Crystal, Case, Method, Magnetic moment enclosed by the atom-centred spheres of the SiF at a simulation time of 103.2 fs [μ_B], Magnetic moment enclosed by the atom-centred spheres of the SiF at a simulation time of 126.07 fs [μ_B], Magnetic moment enclosed by the atom-centred spheres of the SiF at a simulation time of 155.49 fs [μ_B]
"F-modified (100) Si (2×1 reconstruction, starting termination of one Cl per dimer atom, 5.1 F-for-Cl substitutions per nm²)", "recoil ejection of SiF from the surface, single 8.482 eV recoil event, entire SiF fragment knocked perpendicularly away from the surface, initially held by 3 Si–Si bonds with its Si atom 1.93 Å lower than the highest atom, lateral cell area 1.18 nm², 0 K", r²SCAN molecular dynamics, 0.15, 0.19, 0.27